Relaxed structures from a DFT study of Pt(cyclo[C(CH2)CHCHCHCH])(CH3)3 adsorbed on Pt(111)

They can include metastable forms and reference structures, such as a clean host or a free molecule. Learned potentials proposed many of the starting structures, and made any amorphous part.

A slab (C9H15Pt101), relaxed in rev-vdW-DF2 with the first 50 atoms held:
125
Lattice="13.9799 0 0 -6.99 12.107 0 0 0 25" pbc="T T F"
Pt 0 0 6
Pt 2.796 0 6
Pt 5.592 0 6
Pt 8.388 0 6
Pt 11.184 0 6
Pt -1.398 2.421 6
Pt 1.398 2.421 6
Pt 4.194 2.421 6
Pt 6.99 2.421 6
Pt 9.786 2.421 6
Pt -2.796 4.843 6
Pt 0 4.843 6
Pt 2.796 4.843 6
Pt 5.592 4.843 6
Pt 8.388 4.843 6
Pt -4.194 7.264 6
Pt -1.398 7.264 6
Pt 1.398 7.264 6
Pt 4.194 7.264 6
Pt 6.99 7.264 6
Pt -5.592 9.686 6
Pt -2.796 9.686 6
Pt 0 9.686 6
Pt 2.796 9.686 6
Pt 5.592 9.686 6
Pt 0 1.614 8.283
Pt 2.796 1.614 8.283
Pt 5.592 1.614 8.283
Pt 8.388 1.614 8.283
Pt 11.184 1.614 8.283
Pt -1.398 4.036 8.283
Pt 1.398 4.036 8.283
Pt 4.194 4.036 8.283
Pt 6.99 4.036 8.283
Pt 9.786 4.036 8.283
Pt -2.796 6.457 8.283
Pt 0 6.457 8.283
Pt 2.796 6.457 8.283
Pt 5.592 6.457 8.283
Pt 8.388 6.457 8.283
Pt -4.194 8.878 8.283
Pt -1.398 8.878 8.283
Pt 1.398 8.878 8.283
Pt 4.194 8.878 8.283
Pt 6.99 8.878 8.283
Pt -5.592 11.3 8.283
Pt -2.796 11.3 8.283
Pt 0 11.3 8.283
Pt 2.796 11.3 8.283
Pt 5.592 11.3 8.283
Pt 4.2 0.797 10.524
Pt 6.993 0.805 10.534
Pt 9.792 0.794 10.525
Pt 0.006 3.22 10.54
Pt 2.806 3.216 10.532
Pt 8.394 3.219 10.532
Pt 11.191 3.215 10.534
Pt -1.387 5.644 10.538
Pt 1.41 5.644 10.536
Pt 9.794 5.649 10.528
Pt 4.212 5.654 10.549
Pt 7.005 5.663 10.54
Pt -2.785 8.063 10.539
Pt 0.014 8.068 10.535
Pt -1.393 10.488 10.535
Pt 1.413 10.485 10.534
Pt 1.391 0.786 10.557
Pt 12.601 0.789 10.557
Pt 5.605 3.243 10.551
Pt 2.82 8.063 10.558
Pt 5.609 8.095 10.608
Pt 8.393 8.096 10.623
Pt -4.207 10.465 10.58
Pt 4.222 10.477 10.571
Pt 7.007 10.474 10.591
Pt 2.861 0.016 12.793
Pt 11.145 0.021 12.818
Pt -1.395 2.428 12.836
Pt 1.417 2.422 12.825
Pt 4.216 2.408 12.827
Pt 7.006 2.397 12.839
Pt 9.796 2.405 12.835
Pt -2.763 4.817 12.831
Pt 0.018 4.83 12.835
Pt 2.793 4.819 12.822
Pt 8.435 4.796 12.811
Pt -4.126 7.198 12.841
Pt -1.363 7.242 12.84
Pt 1.414 7.251 12.834
Pt -2.73 9.658 12.835
Pt 0.022 9.671 12.834
Pt 2.779 9.68 12.849
Pt -1.369 12.092 12.836
Pt 1.398 12.096 12.837
Pt 13.966 0.018 12.891
Pt 5.601 4.79 12.865
Pt 7.015 7.196 12.882
Pt 4.191 7.25 12.883
Pt -5.522 9.605 13.05
Pt 5.564 9.712 12.988
C 7.001 11.434 14.861
Pt 5.588 6.362 15.021
C 5.965 10.348 15.004
C -5.673 10.73 14.959
C 8.086 9.333 15.209
H -4.75 11.251 15.222
H 7.746 4.783 15.352
H -0.124 0.228 15.476
H 2.93 6.074 15.493
C 6.656 9.149 15.461
H 5 10.606 15.452
H 8.218 6.5 15.599
H 3.377 7.813 15.614
H 8.843 8.665 15.621
H 5.831 3.825 15.844
H 4.095 4.285 15.81
C 7.47 5.734 15.832
C 3.661 6.789 15.886
C 5.101 4.595 16.112
C 6.083 8.142 16.295
H 5.133 8.441 16.742
H 7.364 5.598 16.916
H 3.768 6.682 16.973
H 6.776 7.707 17.018
H 5.144 4.828 17.183

A slab (C9H15Pt101), relaxed in rev-vdW-DF2 with the first 50 atoms held:
125
Lattice="13.9799 0 0 -6.99 12.107 0 0 0 25" pbc="T T F"
Pt 0 0 6
Pt 2.796 0 6
Pt 5.592 0 6
Pt 8.388 0 6
Pt 11.184 0 6
Pt -1.398 2.421 6
Pt 1.398 2.421 6
Pt 4.194 2.421 6
Pt 6.99 2.421 6
Pt 9.786 2.421 6
Pt -2.796 4.843 6
Pt 0 4.843 6
Pt 2.796 4.843 6
Pt 5.592 4.843 6
Pt 8.388 4.843 6
Pt -4.194 7.264 6
Pt -1.398 7.264 6
Pt 1.398 7.264 6
Pt 4.194 7.264 6
Pt 6.99 7.264 6
Pt -5.592 9.686 6
Pt -2.796 9.686 6
Pt 0 9.686 6
Pt 2.796 9.686 6
Pt 5.592 9.686 6
Pt 0 1.614 8.283
Pt 2.796 1.614 8.283
Pt 5.592 1.614 8.283
Pt 8.388 1.614 8.283
Pt 11.184 1.614 8.283
Pt -1.398 4.036 8.283
Pt 1.398 4.036 8.283
Pt 4.194 4.036 8.283
Pt 6.99 4.036 8.283
Pt 9.786 4.036 8.283
Pt -2.796 6.457 8.283
Pt 0 6.457 8.283
Pt 2.796 6.457 8.283
Pt 5.592 6.457 8.283
Pt 8.388 6.457 8.283
Pt -4.194 8.878 8.283
Pt -1.398 8.878 8.283
Pt 1.398 8.878 8.283
Pt 4.194 8.878 8.283
Pt 6.99 8.878 8.283
Pt -5.592 11.3 8.283
Pt -2.796 11.3 8.283
Pt 0 11.3 8.283
Pt 2.796 11.3 8.283
Pt 5.592 11.3 8.283
Pt 1.414 0.81 10.524
Pt 4.204 0.819 10.534
Pt 6.997 0.808 10.538
Pt 9.795 0.802 10.539
Pt 12.596 0.804 10.533
Pt 8.397 3.225 10.538
Pt 11.192 3.226 10.54
Pt 9.791 5.651 10.531
Pt -2.778 8.076 10.518
Pt 5.577 8.061 10.546
Pt 8.381 8.069 10.538
Pt -4.179 10.494 10.529
Pt -1.381 10.488 10.534
Pt 1.412 10.484 10.541
Pt 4.2 10.484 10.533
Pt 6.996 10.489 10.535
Pt 0.009 3.241 10.552
Pt 5.604 3.242 10.558
Pt 2.81 3.261 10.585
Pt -1.381 5.646 10.554
Pt 1.412 5.65 10.578
Pt 4.178 5.636 10.628
Pt 6.985 5.644 10.551
Pt 2.791 8.04 10.618
Pt 0.045 8.052 10.59
Pt 5.613 0.002 12.834
Pt 8.405 0.007 12.837
Pt 11.203 0.013 12.834
Pt 1.409 2.357 12.797
Pt 4.245 2.395 12.844
Pt 7.02 2.414 12.846
Pt 9.801 2.413 12.84
Pt 12.582 2.396 12.827
Pt 8.43 4.824 12.839
Pt 11.173 4.838 12.831
Pt -4.177 7.273 12.812
Pt -1.441 7.295 12.804
Pt 7.049 7.284 12.831
Pt -5.561 9.707 12.819
Pt -2.782 9.702 12.836
Pt 0.005 9.724 12.838
Pt 2.838 9.736 12.838
Pt 5.626 9.733 12.841
Pt -6.967 12.104 12.833
Pt -4.162 12.101 12.834
Pt -0.042 4.821 12.874
Pt 5.659 4.824 12.918
Pt 4.303 7.322 12.909
Pt 2.84 4.822 13.004
Pt 1.434 7.312 13.013
C 1.856 4.551 14.943
C 0.489 5.133 14.872
C 0.681 6.605 14.98
C 2.082 6.9 15.05
C 2.837 5.611 15.085
Pt 5.873 6.493 15.07
H 2.026 3.541 15.321
H 8.56 6.994 15.271
H -0.106 7.269 15.338
H 7.662 8.564 15.35
H -0.298 4.671 15.481
H 2.485 7.82 15.472
C 7.69 7.521 15.687
H 4.365 4.338 15.788
C 4.111 5.404 15.797
H 6.355 4.121 16.141
H 7.833 5.128 16.238
H 5.648 8.853 16.272
C 6.75 5.11 16.398
H 4.133 7.921 16.491
C 5.224 7.875 16.524
H 4.033 5.758 16.836
H 7.698 7.468 16.782
H 6.5 5.381 17.433
H 5.557 7.551 17.52

A slab (C9H15Pt101), relaxed in rev-vdW-DF2 with the first 50 atoms held:
125
Lattice="13.9799 0 0 -6.99 12.107 0 0 0 25" pbc="T T F"
Pt 0 0 6
Pt 2.796 0 6
Pt 5.592 0 6
Pt 8.388 0 6
Pt 11.184 0 6
Pt -1.398 2.421 6
Pt 1.398 2.421 6
Pt 4.194 2.421 6
Pt 6.99 2.421 6
Pt 9.786 2.421 6
Pt -2.796 4.843 6
Pt 0 4.843 6
Pt 2.796 4.843 6
Pt 5.592 4.843 6
Pt 8.388 4.843 6
Pt -4.194 7.264 6
Pt -1.398 7.264 6
Pt 1.398 7.264 6
Pt 4.194 7.264 6
Pt 6.99 7.264 6
Pt -5.592 9.686 6
Pt -2.796 9.686 6
Pt 0 9.686 6
Pt 2.796 9.686 6
Pt 5.592 9.686 6
Pt 0 1.614 8.283
Pt 2.796 1.614 8.283
Pt 5.592 1.614 8.283
Pt 8.388 1.614 8.283
Pt 11.184 1.614 8.283
Pt -1.398 4.036 8.283
Pt 1.398 4.036 8.283
Pt 4.194 4.036 8.283
Pt 6.99 4.036 8.283
Pt 9.786 4.036 8.283
Pt -2.796 6.457 8.283
Pt 0 6.457 8.283
Pt 2.796 6.457 8.283
Pt 5.592 6.457 8.283
Pt 8.388 6.457 8.283
Pt -4.194 8.878 8.283
Pt -1.398 8.878 8.283
Pt 1.398 8.878 8.283
Pt 4.194 8.878 8.283
Pt 6.99 8.878 8.283
Pt -5.592 11.3 8.283
Pt -2.796 11.3 8.283
Pt 0 11.3 8.283
Pt 2.796 11.3 8.283
Pt 5.592 11.3 8.283
Pt 4.2 0.804 10.516
Pt 6.996 0.817 10.532
Pt 9.795 0.808 10.524
Pt 0.003 3.226 10.539
Pt 2.802 3.224 10.525
Pt 5.603 3.249 10.543
Pt 8.393 3.237 10.54
Pt 11.189 3.222 10.535
Pt -1.396 5.65 10.539
Pt 1.401 5.653 10.535
Pt 4.207 5.666 10.55
Pt 9.788 5.651 10.539
Pt -2.788 8.068 10.538
Pt 0.015 8.073 10.539
Pt -4.195 10.475 10.55
Pt -1.384 10.495 10.533
Pt 1.415 10.493 10.535
Pt 1.38 0.781 10.584
Pt 12.613 0.788 10.591
Pt 7.001 5.67 10.552
Pt 2.817 8.067 10.555
Pt 5.601 8.093 10.612
Pt 8.382 8.079 10.589
Pt 4.217 10.48 10.577
Pt 6.992 10.485 10.579
Pt 2.883 0.025 12.797
Pt 5.625 0.005 12.831
Pt 8.378 0.005 12.835
Pt 11.114 0.041 12.809
Pt 4.219 2.428 12.811
Pt 7.009 2.421 12.836
Pt 9.785 2.438 12.841
Pt -1.409 2.469 12.834
Pt 1.424 2.456 12.819
Pt 2.786 4.846 12.808
Pt 5.611 4.823 12.845
Pt -2.781 4.851 12.84
Pt 0.007 4.854 12.836
Pt -4.144 7.242 12.842
Pt -1.371 7.265 12.838
Pt 1.409 7.265 12.847
Pt -2.736 9.682 12.83
Pt 0.017 9.685 12.837
Pt 2.767 9.679 12.848
Pt 8.424 4.833 12.853
Pt 7.018 7.237 12.905
Pt 4.179 7.251 12.92
Pt -5.516 9.673 12.893
Pt 0 0.048 12.984
Pt 5.549 9.698 12.97
C 8.107 10.14 14.916
C 5.739 10.286 15.027
C -6.257 11.579 14.961
C 6.292 11.668 15.007
Pt 5.692 6.32 15.069
C 6.864 9.378 15.158
H 1.413 0.235 15.343
H 4.975 3.717 15.33
H 3.5 4.758 15.282
H 12.725 0.409 15.406
H -4.972 9.825 15.456
H 4.777 10.098 15.508
C 4.513 4.642 15.696
H 7.948 7.701 15.814
C 6.916 8.066 15.782
H 8.021 5.652 16.094
H 3.355 6.719 16.295
H 4.325 8.223 16.29
H 6.869 4.301 16.352
C 7.007 5.385 16.418
C 4.348 7.144 16.47
H 4.486 4.645 16.794
H 6.487 8.11 16.791
H 6.811 5.741 17.44
H 4.693 6.923 17.49

A slab (C9H15Pt101), relaxed in rev-vdW-DF2 with the first 50 atoms held:
125
Lattice="13.9799 0 0 -6.99 12.107 0 0 0 25" pbc="T T F"
Pt 0 0 6
Pt 2.796 0 6
Pt 5.592 0 6
Pt 8.388 0 6
Pt 11.184 0 6
Pt -1.398 2.421 6
Pt 1.398 2.421 6
Pt 4.194 2.421 6
Pt 6.99 2.421 6
Pt 9.786 2.421 6
Pt -2.796 4.843 6
Pt 0 4.843 6
Pt 2.796 4.843 6
Pt 5.592 4.843 6
Pt 8.388 4.843 6
Pt -4.194 7.264 6
Pt -1.398 7.264 6
Pt 1.398 7.264 6
Pt 4.194 7.264 6
Pt 6.99 7.264 6
Pt -5.592 9.686 6
Pt -2.796 9.686 6
Pt 0 9.686 6
Pt 2.796 9.686 6
Pt 5.592 9.686 6
Pt 0 1.614 8.283
Pt 2.796 1.614 8.283
Pt 5.592 1.614 8.283
Pt 8.388 1.614 8.283
Pt 11.184 1.614 8.283
Pt -1.398 4.036 8.283
Pt 1.398 4.036 8.283
Pt 4.194 4.036 8.283
Pt 6.99 4.036 8.283
Pt 9.786 4.036 8.283
Pt -2.796 6.457 8.283
Pt 0 6.457 8.283
Pt 2.796 6.457 8.283
Pt 5.592 6.457 8.283
Pt 8.388 6.457 8.283
Pt -4.194 8.878 8.283
Pt -1.398 8.878 8.283
Pt 1.398 8.878 8.283
Pt 4.194 8.878 8.283
Pt 6.99 8.878 8.283
Pt -5.592 11.3 8.283
Pt -2.796 11.3 8.283
Pt 0 11.3 8.283
Pt 2.796 11.3 8.283
Pt 5.592 11.3 8.283
Pt 1.409 0.813 10.535
Pt 9.781 0.806 10.539
Pt 12.588 0.817 10.53
Pt 0.007 3.238 10.535
Pt 2.815 3.209 10.533
Pt 11.181 3.233 10.528
Pt 4.204 5.632 10.536
Pt 9.779 5.64 10.537
Pt -1.396 5.66 10.531
Pt 1.396 5.656 10.526
Pt -2.794 8.075 10.533
Pt 2.792 8.069 10.526
Pt 5.6 8.068 10.535
Pt 8.393 8.07 10.538
Pt -4.191 10.5 10.534
Pt 4.198 10.492 10.532
Pt 6.994 10.499 10.536
Pt 4.229 0.787 10.602
Pt 6.983 0.817 10.606
Pt 5.617 3.199 10.624
Pt 8.359 3.209 10.594
Pt 6.987 5.637 10.557
Pt -0.006 8.107 10.563
Pt -1.385 10.518 10.593
Pt 1.387 10.502 10.57
Pt 8.46 0.02 12.836
Pt 11.224 0.005 12.82
Pt 13.972 0.004 12.833
Pt -1.385 2.433 12.832
Pt 1.364 2.429 12.843
Pt 9.842 2.456 12.819
Pt -2.786 4.856 12.835
Pt -0.012 4.851 12.837
Pt 2.76 4.851 12.799
Pt -1.411 7.249 12.83
Pt -4.196 7.267 12.836
Pt 1.397 7.26 12.825
Pt 4.193 7.279 12.81
Pt 7.001 7.28 12.841
Pt -2.849 9.666 12.813
Pt 2.829 9.669 12.811
Pt 5.604 9.689 12.833
Pt 8.372 9.688 12.837
Pt -4.253 12.105 12.85
Pt 4.11 2.436 12.872
Pt 5.602 4.903 12.856
Pt 8.42 4.877 12.854
Pt -0.026 9.638 12.942
Pt 5.511 0.033 13.018
Pt 7.034 2.458 13.142
C 7.983 0.198 14.841
C -0.225 11.462 14.945
C -0.163 10.01 15.001
C 7.532 1.604 15.074
Pt 5.229 3.481 15.076
C 5.62 0.213 15.171
H 3.204 5.234 15.237
H 4.775 6.113 15.411
H -1.058 9.519 15.402
H 0.769 9.622 15.432
H 1.884 11.966 15.391
H 8.262 2.277 15.529
C 6.157 1.538 15.636
H -2.291 11.912 15.595
C 4.195 5.234 15.72
H 3.608 1.629 16.086
H 2.818 3.231 16.174
C 3.748 2.682 16.352
H 6.709 5.246 16.394
C 6.463 4.202 16.624
H 6.087 1.654 16.729
H 7.378 3.601 16.651
H 4.085 5.202 16.811
H 4.074 2.789 17.396
H 5.939 4.136 17.587
